1. wurtzite aluminium nitride, S_N–C_N, charge +1, spin 1/2, about Cs symmetry, nucleus: Al with 4 N at 1.88 to 1.90 Å, 4.76 Å from the atom with the most spin, mean of 2 alike: PBEsol on HSE06 geometries quadrupole coupling eQVzz/h of ²⁷Al 2.45 MHz, net spin on the atom (in its Voronoi cell) 0.005 electrons
2. α-aluminum(III) oxide (space group #167), Cd_Al center, charge +1, spin 1, about C3 symmetry, nucleus: Al with 6 O at 1.82 to 1.96 Å, 1.9 Å from the atom with the most spin, mean of 3 alike: DFT-HSE06 quadrupole coupling eQVzz/h of ²⁷Al -2.86 MHz, field-gradient asymmetry η 0.35, net spin on the atom (in its Voronoi cell) -0.005 electrons, net s spin on the atom (in its PAW sphere) -0.001 electrons, net p spin on the atom (in its PAW sphere) -0.002 electrons, net d spin on the atom (in its PAW sphere) -0.001 electrons
3. ordered Hf0.5Zr0.5O2 (space group #7), N_O–Al_Zr, polar orthorhombic phase, Hf and Zr in alternate (001) planes, charge -1, spin 1/2, on the O site with 1 Hf and 2 Zr at a mean 2.11 Å, about C1 symmetry, nucleus: Al with 5 O at 1.92 to 2.06 Å and 1 N at 1.97 Å, part of the defect, 1.97 Å from the atom with the most spin: PBEsol on HSE06 geometries quadrupole coupling eQVzz/h of ²⁷Al -6.19 MHz, net spin on the atom (in its Voronoi cell) -0.002 electrons
4. cubic Y2O3 (space group Ia-3), Al on Y's site next to Al on Y's site, charge +1, spin 1/2, on the Y site with 6 O at a mean 2.28 Å and the Y site with 6 O at a mean 2.28 Å, about C1 symmetry, nucleus: Al with 4 O at 1.82 to 1.88 Å, part of the defect, 3.02 Å from the atom with the most spin: PBEsol on HSE06 geometries (remark: a lower, rearranged state exists) quadrupole coupling eQVzz/h of ²⁷Al -4.95 MHz, net spin on the atom (in its Voronoi cell) -0.004 electrons
5. bixbyite diindium trioxide, Ga_In–Al_In, charge +1, spin 1/2, on the In site with 6 O at a mean 2.18 Å and the In site with 6 O at a mean 2.19 Å, about C1 symmetry, nucleus: Al with 6 O at 1.91 to 2.05 Å, part of the defect, 1.96 Å from the atom with the most spin: DFT-HSE06 quadrupole coupling eQVzz/h of ²⁷Al 3.80 MHz, field-gradient asymmetry η 0.85, net spin on the atom (in its Voronoi cell) -0.009 electrons, net s spin on the atom (in its PAW sphere) -0.003 electrons, net p spin on the atom (in its PAW sphere) -0.004 electrons, net d spin on the atom (in its PAW sphere) -0.002 electrons